First-principles data

formula & case & functional & remark & log10 of the equilibrium fractional coverage of the molecular (non-dissociated) precursor state at 250 °C, ignoring its reactions \\
\hline
amorphous SiO$_{2}$ with 4.1 OH per 100 Å² of surface & HfI4 adsorbed on a full inhibitor layer of acetic acid (bound by AcOH + OH* → C2H3O2* + H2O; 3.4 per nm²), less one molecule per cell,, supercell area 1.45 nm², p$_{gas}$ = 10 Pa & transition-state theory on r²SCAN+rVV10 & not checked against measurements; one patch of a glass that a learned potential made; the slab has a lower form; with estimated vibrations & -0.6 \\